Calculated properties

Formula; Space group; Case; Functional; Remark; Result
RbCN4HO; P-1; P substituting for C, 1 in 6; DFT-PBEsol; -; "lattice constant a 4.874 Å; lattice constant b 6.988 Å; lattice constant c 7.812 Å; mean distance from the doped site to its 3 nearest neighbours 1.638 Å; change in volume per atom 2.230 %"
BaAgSF; P4/nmm; (100) surface, 12.6 Å film; DFT-HSE06; -; "mean distance to the nearest neighbour 2.569 Å; distance between the film's outermost nuclei 10.90 Å; shortest distance between two atoms 2.440 Å"
ordered Sc0.2In0.4Al0.4N; Cm, No. 8; neutral vacancy on the In sublattice (VIn) (site 1 of 2), 30-atom supercell, elemental reference states; DFT (LDA); doubtful: it includes the strain energy of another functional's geometry; formation energy 4.51 eV
CaSc4Zn5; P4/mmm; (101) surface, 9.9 Å film; r²SCAN+rVV10; doubtful: it includes the strain energy of another functional's geometry; surface energy 1.64 J/m2
In3Bi3Se8; R-3m; Te substituting for Bi, 1 in 6; r²SCAN+SOC; doubtful: it includes the strain energy of another functional's geometry; substitution energy 1.29 eV
TiPt2S5Se; P3m1, No. 156; -; HSE06+D3(BJ); -; "calculated widest gap near the Fermi level 0.599 eV; calculated gap between filled and empty levels 0.599 eV"
Tl2ZrBr6; -; (001)-oriented slab, approximately 12 Å thick, indexed in the ordered unit cell, with I on the outermost Br sites; DFT-r2SCAN; -; electron affinity 3.90 eV
HfRuSi; Pnma; (100) surface, 12.7 Å film; BLYP; -; work function 4.12 eV
γ-Nb4N3; -; Fe incorporated on the Nb sublattice (FeNb) (5-fold site), substitution level 1/20; DFT-HSE06; -; "density of states within about 0.4 eV of the Fermi level 0.305 states/eV per atom; spin polarisation near the Fermi level 1.00 %; net spin moment of the cell 3.529 μB; largest spin moment on one atom 3.407 μB"
RhPd3; I4/mmm, No. 139; -; PET-OMat-S (machine-learned potential); -; volume 15.0 Å³/atom
Pt2Ag3(101); I4/mmm, No. 139; film thickness 8.3 Å; DFT-HSE06; -; density of states within about 0.2 eV of the Fermi level 0.281 states/eV per atom
UMoC2; Pnma; (001) surface, 5.5 Å film; DFT-r2SCAN; -; "mean distance to the nearest neighbour 2.059 Å; distance between the film's outermost nuclei 4.777 Å; shortest distance between two atoms 1.976 Å"
Nb2AuC; R-3m, No. 166; Cd incorporated on the Au sublattice (CdAu), substitution level 1/7; DFT-r2SCAN; -; "lattice constant a 3.160 Å; lattice constant c 20.97 Å; mean distance from the doped site to its 12 nearest neighbours 3.064 Å; change in volume per atom 0.567 %"
CrRh(100); Cmmm, No. 65; film thickness 5.7 Å; mBEEF; -; work function 4.67 eV
RbCuCl3(100); I4/mcm, No. 140; film thickness 10.5 Å; BEEF-vdW; doubtful: the k-mesh, or the interpolation on it, may be too coarse; density of states within about 0.2 eV of the Fermi level 0.105 states/eV per atom
InAl2PSb2(11-20); P3m1, No. 156; film thickness 10.7 Å; DFT (LDA); -; surface energy 0.53 J/m2